crystal  symmetry  functional  bulk modulus [GPa]
CuC<sub>4</sub>H<sub>4</sub>O<sub>4</sub>·H<sub>2</sub>O  Pmn2<sub>1</sub>, orthorhombic  r2SCAN+U+rVV10  22
Zr7TiO16  P1  r2SCAN  135
In<sub>3</sub>Hg<sub>8</sub>K<sub>3</sub>  Immm, orthorhombic  r2SCAN+rVV10  30
TaZrN  P4/nmm, tetragonal  PBEsol  230
Y<sub>2</sub>LaGe<sub>4</sub>  Immm, orthorhombic  r2SCAN  76
MnScGe  P-62m, hexagonal  r2SCAN  92
AgCdGaSe3  Cm  r2SCAN+rVV10  57
Zr<sub>3</sub>CP  Cmcm, orthorhombic  r2SCAN  165
Ca12RhV7O32  P1  r2SCAN  86
TiZr<sub>3</sub>N<sub>4</sub>  Cmmm, orthorhombic  r2SCAN  264
Zr<sub>8</sub>Cr<sub>8</sub>ZnAg<sub>7</sub>S<sub>32</sub>  Fmm2, orthorhombic  r2SCAN  79
TaFeIr2  P4/mmm  r2SCAN  278
Al<sub>3</sub>Pd<sub>4</sub>Mn  R-3m, rhombohedral  r2SCAN  161
Zr<sub>3</sub>AsTe<sub>3</sub>  P2<sub>1</sub>/m, monoclinic  r2SCAN  56
AlCuNa<sub>2</sub>P<sub>2</sub>  Ibam, orthorhombic  r2SCAN+rVV10  55
GaAg<sub>2</sub>Sc  Fm-3m, cubic  r2SCAN  102
CsScSe<sub>2</sub>O<sub>6</sub>  P6<sub>3</sub>, hexagonal  r2SCAN+rVV10  39
AlCuLa<sub>2</sub>  P2<sub>1</sub>/m, monoclinic  r2SCAN  51
Ca2CuO2Br2  I4/mmm  r2SCAN+rVV10  45
ZrHf<sub>2</sub>As  Cmcm, orthorhombic  r2SCAN  131
Ba3AlO5  Pnma  r2SCAN  77
Al<sub>4</sub>As<sub>3</sub>N  P-43m, cubic  r2SCAN  94
MgZn4O5  P3m1  r2SCAN  145
Sn<sub>3</sub>GeO<sub>5</sub>  P2<sub>1</sub>, monoclinic  r2SCAN  37